First-principles data

Crystal, System, Functional, Remark, "Infrared intensity (per cell, field normal to the surface) [km/mol]"
OH-terminated α-cristobalite SiO2(101) with 4.9 single Si-OH groups per nm², "band of the Si-O stretch of O bonded to Hf and Si (mixed with the bend of OH bonded to Hf and Si; Hf-O stretch of O bonded to Hf and Si; one mode per cell) at the reacting site before the step O-HfCl(OH)2* + H2O → O-Hf(OH)3* + HCl (earlier: HfCl4 binds at O-H and loses Cl as HCl, then H2O replaces the grafted group's Cl with OH, releasing HCl (twice)), 1.6 nm² cell", GGA-PBEsol, not checked against measurements, 380
"InGaZnO4 (amorphous, surface OH: 6.9 nm⁻²)", "band of the rock of CH3 bonded to N (the 3rd highest in wavenumber of 4 such; one mode per cell) at the reacting site before the step O-H* + O-SiMe2(NMe2)* → (O)2SiMe2* + HNMe2 (earlier: SiMe2(NMe2)2 binds at O-H and loses NMe2 as HNMe2), 1.2 nm² cell", rev-vdW-DF2, "not checked against measurements; one small patch, and a learned potential made the glass", 0.4
"H-saturated Si(100)-2×1 (two H per dimer, one on each Si)", "band of the skeletal bend at Si bonded to C, two O and Si (mixed with the Si-Si stretch of Si bonded to C, two O and Si; the highest in wavenumber of 3 such; one mode per cell) at the reacting site after the step Si-H* + SiPh(OMe)3 → Si-SiPh(OMe)2* + MeOH, 1.2 nm² cell", r2SCAN+rVV10, not checked against measurements; the product may have lower forms, 50
(0001) face of beta-Si3N4 carrying 6.0 NH2 sites and 6.0 NH sites per nm², "band of the antisymmetric C-H stretch of CH2 bonded to two C (one mode per cell) at the reacting site after the step N-H* + Ru(EtCp)(dmpd) → N-Ru(EtCp)* + Hdmpd (dmpd = 2,4-dimethylpentadienyl), 1.5 nm² cell", r2SCAN+rVV10, not checked against measurements; the product may have lower forms, 3.4
clean Mo(110) surface, "band of the Mo-C stretch of CH3 bonded to Mo and Si (mixed with the skeletal bend at Si bonded to three C and three Mo; symmetric Mo-Si stretch of Si bonded to three C and three Mo; one mode per cell) at the reacting site before the step Cl* + SiMe3* → SiMe3Cl (earlier: SiMe3Cl dissociates at its bond to Cl), 1.1 nm² cell", rev-vdW-DF2, not checked against measurements, 5.0
Ru(0001) with hcp-site O at one-quarter-monolayer coverage in a (2×2) arrangement, "band of the skeletal bend at N bonded to two C and two Ru (mixed with the symmetric Ru-N stretch of N bonded to two C and two Ru; the higher in wavenumber of 2 such; one mode per cell) at the reacting site after the step Hf(NMe2)4 → Hf(NMe2)3* + NMe2*, 1.0 nm² cell", rev-vdW-DF2, not checked against measurements; the product may have lower forms, 0.2